Simulation summary

[RPA@r2SCAN] B1 SeZn: E_form = -0.59 eV atom⁻¹ [experimental value: SeZn (F-43m): formation enthalpy = -163 kJ/mol (298 K)]
[HSE06+D3(BJ)] C₁₈H₁₀Cl₂As₂O₄ (P2₁/c, monoclinic): E_form = -0.10 eV atom⁻¹
[HSE06 hybrid DFT] SrCu2GeO4 (I-42m) (remark: doubtful: it includes the strain energy of another functional's geometry): E_form = -1.59 eV atom⁻¹
[DFT-LDA] AuCoSn (I4/mmm, tetragonal) (remark: doubtful: it includes the strain energy of another functional's geometry): E_form = 0.07 eV atom⁻¹
[HSE06 hybrid DFT] ZrCrSb (Pnma): E_form = -0.54 eV atom⁻¹
[HSE06 hybrid DFT] Ba₂O₆SeZn (R-3m, rhombohedral): E_form = -1.86 eV atom⁻¹
[DFT (PBEsol)] Al₄Co₃Ru (P4/mmm, tetragonal): E_form = -0.64 eV atom⁻¹
[PET-OMat-S (machine-learned potential)] AsIn₄NP₂ (C2, monoclinic): E_form = -0.09 eV atom⁻¹
[PET-OMat-S (machine-learned potential)] Ti6RuTeSe (P-62c): E_form = -0.50 eV atom⁻¹
[DFT (PBEsol)] AgIr₂Zn₅ (I4/mmm, tetragonal): E_form = -0.13 eV atom⁻¹
[r2SCAN+rVV10] AgNb₄Ru₅ (C2/m, monoclinic): E_form = -0.14 eV atom⁻¹
[DFT-LDA] Ba2HfGeO6 (P4/mmm): E_form = -3.22 eV atom⁻¹
[mBEEF] Cd₄SSe₂Te (P-4m2, tetragonal) (remark: doubtful: it includes the strain energy of another functional's geometry): E_form = -0.65 eV atom⁻¹
[SOGGA] MoNbS₆Sn (P3m1, trigonal) (remark: doubtful: it includes the strain energy of another functional's geometry): E_form = -0.66 eV atom⁻¹
[HSE06 hybrid DFT] AgSScSe (R3m, rhombohedral): E_form = -1.33 eV atom⁻¹
[DFT (PBEsol)] LuAu3As2 (C2/m): E_form = -0.33 eV atom⁻¹